Simulation summary

* oxygen transfer from adsorbed MoOI to the Si-terminated (10-11) surface of hexagonal MoSi2 to form adsorbed MoI: optB88-vdW//rev-vdW-DF2 (remark: the same calculation in rev-vdW-DF2 missed its lab check) activation barrier from the adsorbed reactant 0.50 eV
* dissociation step *CCO → *CO + *C on the (111) facet of Mo: optB88-vdW//rev-vdW-DF2 (remark: the same calculation in rev-vdW-DF2 missed its lab check) activation barrier from the adsorbed reactant 0.69 eV
* decomposition of adsorbed SiCl(CH3)3 to adsorbed SiCl(CH3)2 and adsorbed CH3 on the Co(0001) surface: rev-vdW-DF2 (remark: this method missed its lab check; the path may rise further; only an estimate, as no saddle converged; further bonds break past the saddle) activation barrier from the adsorbed reactant 0.96 eV, energy of the transition state relative to the gas-phase reactant 0.41 eV
* decomposition of adsorbed Rh(PF3)4 to adsorbed Rh(PF3)3 and adsorbed PF3 on the Rh(111) surface: RPBE//rev-vdW-DF2 activation barrier from the adsorbed reactant 0.06 eV
* AlH(CH3)Br* dissociation to AlHBr* + CH3* on Al3Ti(110)-Al: rev-vdW-DF2 (remark: this method missed its lab check; the saddle is mainly another motion than the bond's breaking) activation barrier from the adsorbed reactant 0.49 eV, energy of the transition state relative to the gas-phase reactant -1.35 eV
* H-transfer step from adsorbed CH2C(CH)OH to the Ni(111) surface, CH2C(CH)OH* → CH2C(CH)O* + H*: optB88-vdW//rev-vdW-DF2 (remark: the same calculation in rev-vdW-DF2 missed its lab check) activation barrier from the adsorbed reactant 0.97 eV
* the reaction AlH2Cl* → AlHCl* + H* on Ru(0001): RPBE//rev-vdW-DF2 activation barrier from the adsorbed reactant 0.07 eV, energy of the transition state relative to the gas-phase reactant -2.87 eV
* Al(CH2CHCH2)(C2H5)2(a) → Al(C2H5)2(a) + CH2CHCH2(a), IrAl(110), Al/Ir termination: RPBE//rev-vdW-DF2 activation barrier from the adsorbed reactant 0.45 eV, energy of the transition state relative to the gas-phase reactant -0.69 eV
* reaction HiPr-amd* → iPr-amd* + H* on Ni-terminated δ-Ni2Si(100) (axes b < a < c), HiPr-amd: N,N'-diisopropylacetamidine, iPr-amd: N,N'-diisopropylacetamidinate: r2SCAN+rVV10//rev-vdW-DF2 (remark: the same calculation in rev-vdW-DF2 missed its lab check) activation barrier from the adsorbed reactant 1.12 eV, energy of the transition state relative to the gas-phase reactant -1.16 eV
* reaction Mo((CH3)3CN)2(N(CH3)2)* → Mo((CH3)3CN)(N(CH3)2)* + (CH3)3CN* on Si-terminated Mo3Si(110): r2SCAN+rVV10//rev-vdW-DF2 (remark: the same calculation in rev-vdW-DF2 missed its lab check) activation barrier from the adsorbed reactant 0.91 eV
* SiCl3OH* dissociation to SiCl2OH* + Cl* over the Ru/Si-terminated CsCl-type RuSi(110) slab: rev-vdW-DF2 (remark: this method missed its lab check) activation barrier from the adsorbed reactant 0.75 eV, energy of the transition state relative to the gas-phase reactant 0.18 eV
* the reaction CHCHCHCHCH* → CHCHCHCHC* + H* on Ir(111): r2SCAN+rVV10//rev-vdW-DF2 (remark: the same calculation in rev-vdW-DF2 missed its lab check) activation barrier from the adsorbed reactant 0.23 eV
* the reaction CH3N(CH3)CHCH2* → CH3N(CH3)CCH2* + H* on Al/Ni-terminated NiAl(110): RPBE//rev-vdW-DF2 (remark: the reactant is unbound in this method, so this means little) activation barrier from the adsorbed reactant 1.10 eV
* dissociation of cyclo[CCHCHCHCH]* into cyclo[CCCHCHCH]* and H* on the Si-terminated PtSi(011) surface (axes b < a < c): r2SCAN+rVV10//rev-vdW-DF2 (remark: the same calculation in rev-vdW-DF2 missed its lab check) activation barrier from the adsorbed reactant 1.39 eV
* cyclo[CCCHCHCH]* → CCHCHCHC* on the Al-terminated (110) slab of Al3Ta: rev-vdW-DF2 (remark: this method missed its lab check) activation barrier from the adsorbed reactant 0.77 eV
* the reaction TiNI* → TiI* + N* on N/Ti-terminated TiN(100): rev-vdW-DF2 (remark: this method missed its lab check) activation barrier from the adsorbed reactant 3.09 eV